1. In2AlAs3 (I-4m2), (001) face, outermost layer half a plane of In, subsurface As and Al, from the bulk band edges: HSE electron affinity 3.83 eV
2. bixbyite In2O3, Na diffusing interstitially, +1 charge state: CCSD(T) embedded in RPA+ (remark: this method missed its lab check) three-dimensional diffusion barrier 1.19 eV
3. Ir2S3 (Pbcn), (010) face, outermost layer S, subsurface 2 S: r²SCAN surface energy 1.46 J/m²
4. NiUSe3 (Pnma), (010) face, outermost layer half a plane of Ni, subsurface Se: r²SCAN work function φ 5.27 eV
5. In2AsP (P-4m2), Va_As center: r2SCAN+rVV10 with HSE06 band edges (remark: further charges may be stable) (+/-) CTL above the VBM 0.62 eV, (+/-) CTL below the CBM 0.26 eV
6. Na2TiCl4 (Pbam), (011) surface, ending in NaCl over Cl: r2SCAN+U Na surface-atom displacement along the outward normal, referenced to the slab center -0.39 angstrom, Cl surface-atom displacement along the outward normal, referenced to the slab center -0.02 angstrom
7. Cu3Ga3SiSe8 (P-4), Cr_Cu center, at (0, 0, 0) on Wyckoff site 1a, growth optimized to form this defect: r2SCAN with HSE06 band edges formation energy (E_F = E_g/2) 1.27 eV
8. As0.5Ga1.5O3 (C2/m), substitutionally disordered alloy: r²SCAN (remark: The cell didn't keep the structure that is given, since its atoms moved up to 1.1 Å from their sites, so its values are those of a distorted form) average Ga–O bond length 1.97 angstrom, average As–O bond length 2.16 angstrom
9. Sr2Sb2O2S3 (C2/m), (001) face, outermost layer half a plane of S, subsurface Sb, from the bulk band edges: r²SCAN electron affinity 3.85 eV
10. monoclinic HfO2, Lu_Hf–Al_Hf center: r²SCAN metastable (-/2-) CTL above the VBM 0.58 eV
11. c-Si, Va_Si–Pt_Si center: HSE (remark: shallow levels aren't counted) sole stable charge state q -2 e
12. chalcopyrite CdSnP2, H_i center: DD-RSH-CAM (+/0) CTL above the VBM 1.23 eV, donor ionization energy (+/0) 0.00 eV
13. Sr3ScP3 (P21/c), O_P center, 4e site (0.38, 0.08, 0.66): r2SCAN+rVV10 with HSE06 band edges luminescence band width at 300 K for capture of a hole by the defect with charge 0 0.42 eV
14. CaZn3(CO3)4 (R32), (11-23) surface, ending in half a plane of O over C (out of ZnC2), Ca, half a plane of O, O, O, half a plane of Zn, C, 2 O, 2 O (out of 3 O) and ZnC2, from the bulk band edges: HSE VBM depth below vacuum 7.36 eV
15. BaZn(CO3)F2 (P63/m), N_O center, Δμ at the growth limit of lowest defect ΔH_f: r2SCAN with HSE06 band edges (remark: further charges may be stable) defect formation energy of the 0 charge state for E_F at the valence band edge 3.05 eV, defect formation energy of the -1 charge state for E_F at the valence band edge 5.87 eV
16. ruthenarsenite (RuAs): r²SCAN net magnetic moment μ 0.00 μB/atom